Calculated properties

an added Sb atom in a-W36Si14N50 (initially placed in the largest voids and relaxed, averaged over sites) was studied in PBEsol on r2SCAN geometries (remark: the same calculation in r2SCAN missed its lab check; a learned potential made the glass; some hops end in hardly any well; other atoms move most in some hops; the glass settled further at some sites; single hops understate the barrier to diffusion), where its smallest single-jump activation barrier equals 1.99 eV and its solution energy at the easiest hop's saddle against bulk Sb equals 2.88 eV.

A Zn atom (bonded to 4 O; 3.76 Å from the defect) at an O vacancy (charge +2; the missing O was bonded to 1 In and 3 Zn; nearest metals Zn at 1.8 Å, In at 2.5 Å, Zn at 2.5 Å, Zn at 2.6 Å and In at 3.3 Å) in amorphous In-Zn oxide (In:Zn = 1:2) was studied in r2SCAN (remark: such values missed their lab check; a learned potential made the glass; includes a lasting rearrangement of the glass), where its electric quadrupole interaction constant C_Q(⁶⁷Zn) equals 24.6 MHz and its EFG asymmetry parameter η equals 0.20.

monolayer Ga2SeTe2 in the α-In2Se3 structure with atomic sequence Se–Ga–Te–Ga–Te from bottom to top (reversed form, fourfold metal above, in the cell of the polar form with fourfold metal below) was studied in PBEsol (remark: not checked against measurements; the gap closes away from the polar form, so it's sensitive to the k-mesh), where its total energy referenced to the polar state equals 53.90 meV per 5-atom cell.

Within r2SCAN, an O atom (bonded to 1 In, 1 Ga and 2 Zn; 3.08 Å from the defect) at an O vacancy with one H 2.9 Å away (charge -1; as H on metal; the missing O was bonded to 2 In, 1 Ga and 1 Zn; the metals nearest to the vacant site are Ga at 1.6 Å, In at 1.9 Å, Zn at 2.3 Å, In at 2.3 Å and Zn at 3.0 Å) in a-InGaZnO (In:Ga:Zn = 2:1:1) (remark: such values missed their lab check; a learned potential made the glass; it may ionize in a larger cell; metals trap two of the electrons, and in HSE06 such forms are almost never as stable as charge +1) is found to have a ¹⁷O C_Q of 2.59 MHz and an EFG asymmetry parameter η of 0.82.

The reaction GeH4(g) → GeH3* + H* (dissociative adsorption; GeH3 goes to the Al atom and H to the N atom) at two top atoms that face each other across a trough (bare Al and bare N) on clean AlN(10-10) (1.23 nm² cell) was studied in transition-state theory on r2SCAN+rVV10 (remark: this method missed its lab check on barriers), where its log10(rate/s⁻¹) per free site from the gas at 1 Torr, 1100 °C equals 4.0, its log10(rate/s⁻¹) per free site from the gas at 1 Torr, 1350 °C equals 4.0, its log10(rate/s⁻¹) per free site from the gas at 1 Torr, 1600 °C equals 4.0, its base-10 logarithm of the rate constant (s⁻¹) at 1100 °C, with the adsorbed state as the initial state equals 11.5, its base-10 logarithm of the rate constant (s⁻¹) at 1350 °C, with the adsorbed state as the initial state equals 11.6 and its base-10 logarithm of the rate constant (s⁻¹) at 1600 °C, with the adsorbed state as the initial state equals 11.8.

interstitial O at the (101) twin boundary in MnP-type NiSi (0.99 solute atoms per nm²) was studied in LAK + Landauer transport (remark: the same calculation in r2SCAN missed its lab check on pure metals' clean boundaries; a lower structure may exist; may not be converged), where its additional specific resistance due to the solute equals 0.67 fΩ m² and its resistance–area product (RA) equals 2.42 fΩ m².

Within HSE06, a complex of chromium at an interstitial site and substitutional gold in diamond cubic silicon (charge 0, spin 3/2, about C3v symmetry, nucleus: Si with 4 Si at 2.32 to 2.42 Å and 1 Cr at 2.51 Å, 2.51 Å from the atom with the most spin, mean of 3 alike) (remark: may be spin-contaminated; sensitive to the k-mesh) is found to have a net unpaired spin inside the atomic Voronoi polyhedron of 0.072 electrons, a s-projected spin magnetization within the atom's PAW sphere of -0.003 electrons, a p-orbital spin population in the atom's PAW sphere of 0.012 electrons and an integrated d spin density inside the atomic PAW sphere of 0.007 electrons.

Within TASK on r2SCAN geometries, MgZnO2 (space group 26, Pmc2₁) with an In concentration of 6.6×10²⁰ cm⁻³ on Zn sites (3.12% of them) (chemically ordered alloy, periodic neutral impurities, r2SCAN lattice of the undoped host, spin-orbit coupling neglected) (remark: not checked against measurements) is found to have an Ω_cell × rms electron–dopant matrix element Mkk′ for k and k′ 0.56 Å⁻¹ apart at 0.78 eV from the band edge of 290 eV Å³.

the gas-phase dissociation BMe2(NiPr2) → BMe(NiPr2) + CH3 was studied in PBE0-D3(BJ)//ωB97X-D3(BJ) (remark: not checked against measurements), where its bond cleavage energy at 0 K equals 4.08 eV.

Within r2SCAN on r2SCAN+rVV10 geometries, the adsorbed product of the step N-H* + AlMe2(OiPr) → N-AlMe(OiPr)* + CH4 on α-cristobalite SiO2(101) with a surface NH2 density of 4.9 nm⁻² (areal coverage of 0.61 per square nanometer) (remark: one of several forms of this termination; the surface is metastable, as it has a lower form; the product may have lower forms) is found to have an adsorption-induced vacuum level shift ΔE_vac (relative to the surface without adsorbate) of 0.59 eV.

Within r2SCAN, a Ga atom (bonded to 4 O; 3.46 Å from the defect) at an O vacancy holding one H (charge +1; as H on metal; the missing O was bonded to 3 Ga; nearest metals Ga at 1.8 Å, Ga at 1.9 Å, Ga at 2.9 Å, Ga at 3.5 Å and Zn at 3.5 Å) in non-crystalline Ga-Zn oxide of metal composition Ga:Zn = 2:1 (remark: not checked against measurements; a learned potential made the glass; without the cell's charged background, about 0.2 eV higher per unit of positive charge; with the core hole its sign may differ) is found to have a ΔEB(Ga 1s, initial state) with respect to the pristine-film Ga average of 0.33 eV and a Ga 1s binding energy shift in the initial-state approximation, relative to the same atom without the defect of 0.24 eV.

the reaction AlCl3* → AlCl2* + Cl* on Al-terminated θ-CuAl2(001) precovered with 2.2 hfac per nm² (1.83 nm² cell, hfac: hexafluoroacetylacetonate) was studied in r2SCAN+rVV10//rev-vdW-DF2 (remark: the same calculation in rev-vdW-DF2 missed its lab check on clean surfaces' barriers; the surface itself rearranges; counts from the reactant's rearranged layer; the search may have missed a lower arrangement of the layer; the clean surface's cell may differ in width), where its transition-state destabilisation relative to the clean surface, both energies referenced to the gas (positive = less stable) equals 0.56 eV.

Within PBEsol ΔSCF on r2SCAN+rVV10 geometries, a Si atom (in C2H10N3Si; bonded to H and 2 N, and to N of the surface) of the adsorbed product of the step N-SiH(NMe2)2* + N2H4 → N-SiH(NMe2)(NHNH2)* + HNMe2 (earlier: SiH(NMe2)3 binds at N-H and loses NMe2 as HNMe2) on β-Si3N4(0001) surface with 6.0 NH2 and 6.0 NH groups per nm² (areal coverage of 0.67 per square nanometer) (remark: its lab check passed, but had no case like this; the product may have lower forms) is found to have a Si 2p3/2 BE (vs. E_vac of the adsorbate-free surface, one-point calibration to experiment) of 105.03 eV and a Si 2p3/2 core-level shift with respect to the substrate line of 0.48 eV.

Within PBEsol on r2SCAN+rVV10 geometries, a nonpolar o-phase (Pbcn) Hf0.5Zr0.5O2 (101) film with 8 layers of metal ions and vacuum on both sides (indices defined for lattice constants 4.9, 5.7, 5.2 Å, hafnium and zirconium occupying alternate planes, double-sided adsorption with 2 H2O per side in a 41 Å² cell) (remark: the same calculation in r2SCAN+rVV10 missed its lab check; the bare film is only metastable; it may have no barrier to the lower form; only metastable) is found to have a reaction energy per H2O taken up by the bare film (negative if exothermic) of -1.515 eV.

Within HSE06, an O vacancy near the interface of amorphous HfO2 on amorphous Al2O3 (0.1 Å into the amorphous Al2O3 from interface 1, at a site bonded to 1 Al + 2 Hf) (remark: one site in one model; this method missed its lab check) is found to have an effective U for charge state -1 of 0.65 eV.

Within r2SCAN+rVV10 + harmonic transition-state theory on rescaled rev-vdW-DF2 geometries and vibrations, C diffusion into the Ru(10-11) surface (C at 1.5 at./nm², from its strongest binding site on the surface to its strongest within 2.15 Å below it) (remark: the same calculation in rev-vdW-DF2 missed its lab check) is found to have a log₁₀ rate constant (s⁻¹) at 200 °C of -5.7, a log₁₀ rate constant (s⁻¹) at 300 °C of -2.3 and a log₁₀ rate constant (s⁻¹) at 400 °C of 0.0.

Within r2SCAN ΔSCF on r2SCAN+rVV10 geometries, a surface Co atom (bonded to H and 9 Co, and to O of the adsorbate; 0.1 Å above the adsorbate-free surface's top heavy atom) beside the adsorbed product of the step OH* → O* + H* (earlier: OH is adsorbed alone) on bare (0001)-oriented cobalt surface (areal coverage of 1.19 per square nanometer) (remark: its calibration, in a metal, may not carry over; the product may have lower forms; about the mean of a spin-split line) is found to have a Co 2p3/2 core-level binding energy (CLBE, Fermi-level reference, aligned to one measured peak) of 778.43 eV.

gaseous GaC11H31OSi3, the monomer of Ga2(CH2SiMe3)4(OSiMe3)2 (CH2SiMe3 has SMILES C[Si](C)(C)[CH2-]) (from the crystal with space group P-1, 2 formula units per primitive cell, hypothetical packing copied from the In analogue) was studied in rev-vdW-DF2, where its dipole moment μ equals 1.64 D.

An In atom (with a share of the trapped electrons; neighbours O at 2.14, 2.15 and 2.20 Å; nearest metal Zn at 2.71 Å; 1.45 Å from the defect) at an O vacancy (charge 0; the missing O was bonded to 1 In and 3 Zn; nearest metals In at 1.5 Å, Zn at 1.9 Å, Zn at 2.2 Å, Zn at 2.9 Å and Zn at 3.3 Å) in non-crystalline In-Zn oxide of metal composition In:Zn = 1:1 was studied in HSE06 ΔSCF on r2SCAN geometries (remark: not checked against measurements; a learned potential made the glass), where its In 3d chemical shift in binding energy, referenced to the average of all In sites in the defect-free film equals -0.29 eV.

Within ωB97M-V/SMD//B3LYP-D4, the transition state in the aqueous oxidation of the Si-Sb bond of SiH2(OH)-SbH2 (a cluster model of antimony-doped silicon) by H2SO5 (3 further explicit waters, etchant at 1 mol/L, its parts already together, one-step oxidation; at this point: Si-O forms, Sb-O forms, Si-Sb breaks, O-O breaks and 2 H transfers) is found to have a bond order (Wiberg) of the Si–Sb linkage to the departing fragment of 0.96, an IAO partial charge of the central Si of 0.84 e, an IAO charge q(Sb) of the leaving atom of 0.20 e and a Wiberg bond index (WBI) for the incipient Si–O bond of 0.28.

Ge on Ga's site next to Ti on Ga's site in β-Ga2O3 (C2/m) (charge +1, spin 1/2, on the Ga site with 4 O at a mean 1.84 Å and the Ga site with 6 O at a mean 2.00 Å, about C1 symmetry, nucleus: Ga with 4 O at 1.83 to 1.87 Å, 3.43 Å from the atom with the most spin) was studied in HSE06, where its e²qQ/h for ⁶⁹Ga equals 15.1 MHz, its EFG asymmetry parameter η equals 0.68, its net unpaired spin inside the atomic Voronoi polyhedron equals 0.001 electrons and its s-projected spin magnetization within the atom's PAW sphere equals 0.001 electrons.

Within PBEsol on r2SCAN+rVV10 geometries, perovskite SrTiO3 with 6 Sr replaced by Ca and 6 Ti by Zr in a supercell of 8 formula units (SQS, no configurational averaging, zero stress, space group: P1, pseudocubic axes: a ≤ b ≤ c) (remark: not checked against measurements) is found to have an average Born effective charge of Zr along the a axis of 5.96 e, a ⟨Z*bb⟩ of Zr of 6.03 e, a mean Born effective charge Z*cc of Zr of 5.87 e, an average Born effective charge of Ti along the a axis of 5.95 e, a ⟨Z*bb⟩ of Ti of 5.98 e and a mean Born effective charge Z*cc of Ti of 5.41 e.

Within r2SCAN, polar o-ZrO2 co-doped on the cation sublattice with Sc (6.25%) and V (6.25%) (unstressed, a single quasi-random Zr28Sc2V2O64 supercell, uniform P reversal in which polar and spacer layers trade places) (remark: not checked against measurements) is found to have a ferroelectric switching barrier of 13.0 meV per formula unit, a ΔE(reversed − initial), same dopant site occupancy of -3.4 meV per formula unit and a c-axis spontaneous polarization, half the polarization change on switching of 39.0 μC/cm2.

Within r2SCAN, an extra Ag atom in amorphous Al3O3N (charge -1, mean over cells' lowest sites) (remark: this method missed its lab check; a learned potential made the glass) is found to have a shortest interatomic distance from Ag of 2.33 Å.

The ligand transfer F* + SiHCl(CH3)2 → Cl* + SiHF(CH3)2, which hands Cl to a top Ga atom (originally bonded to 6 F) on hexacoordinate site on the (01-12) face of GaF3 (A = 2.01 nm² per surface cell) was studied in RPBE//r2SCAN+rVV10 (remark: r2SCAN+rVV10 missed its lab check on barriers; a lower path may exist; a more strongly bound state lies off this path), where its overall activation energy with desorption included, taken as the largest climb from any state to a later one equals 0.78 eV.

Within rev-vdW-DF2, SiH3SiH2SiH2 at Ni-terminated Ni2Si(100) (δ phase, b < a < c axis convention) precovered by 5.7 Cl per nm² (lateral cell area: 1.05 nm²) (remark: this method missed its lab check on clean surfaces; an adsorbate has partly split) is found to have a formation energy relative to SiH4(g) and H2(g) of -1.64 eV and a change in adsorption energy relative to the clean surface (positive = weaker binding) of 2.10 eV.

Within r2SCAN, polar o-HfO2 co-doped on the cation sublattice with Ba (6.25%) and Nb (12.5%) (zero external stress, random alloy modelled by one Hf26Nb4Ba2O64 SQS) (remark: not checked against measurements) is found to have a K_VRH of 170 GPa and a GH of 95 GPa.

Within r2SCAN, a Zn atom (bonded to 4 O; 3.23 Å from the defect) at an O vacancy (charge +2; the missing O was bonded to 4 Zn; nearest metals Zn at 2.4 Å, Zn at 2.5 Å, Zn at 2.7 Å, Zn at 2.8 Å and Zn at 3.2 Å) in amorphous Ga-Zn oxide (Ga:Zn = 1:2) (remark: not checked against measurements; a learned potential made the glass; without the cell's charged background, about 0.2 eV higher per unit of positive charge; with the core hole its sign may differ) is found to have a ΔEB(Zn 1s, initial state) with respect to the pristine-film Zn average of -0.48 eV and a Zn 1s binding energy shift in the initial-state approximation, relative to the same atom without the defect of -0.56 eV.

Within r2SCAN+rVV10 with HSE06 band edges, a niobium atom occupying an aluminum lattice site in In3AlAs4 (P-43m, #215) (ordered alloy) (remark: spin-orbit coupling matters here, and is left out; less sure for a partly filled d or f shell; a charge may not be stable) is found to have a (+1/+2) thermodynamic transition level above the valence band edge of 0.30 eV and a (+1/+2) thermodynamic transition level below the conduction band edge of 0.74 eV.

Co on Hf's site at the I2 stacking fault on (0001) in Hf (P63/mmc) was studied in r2SCAN, where its d_min(Co–X) at the site nearest the fault plane, X = any neighboring atom equals 3.104 Å, its dNN(Co) far from the fault equals 2.721 Å and its relaxation volume at a bulk-like site far from the fault plane equals -9.1 Å³.

A ruthenium atom occupying a zirconium lattice site in orthorhombic lead zirconate was studied in HSE06, where its emission bandwidth at room temperature for hole capture by a center of charge -1 equals 0.61 eV.

Within G0W0@ωB97X-D3(BJ)//ωB97X-D3(BJ), gaseous SeH(OiPr) (name: hydrido(isopropoxo)selenium) is found to have an IE of occupied level 7, numbered from the top with degenerate levels merged of 14.0 eV, an IE of occupied level 8, numbered from the top with degenerate levels merged of 14.2 eV, an IE of occupied level 9, numbered from the top with degenerate levels merged of 15.1 eV, an IE of occupied level 10, numbered from the top with degenerate levels merged of 15.7 eV, an IE of occupied level 11, numbered from the top with degenerate levels merged of 16.7 eV and an IE of occupied level 12, numbered from the top with degenerate levels merged of 19.4 eV.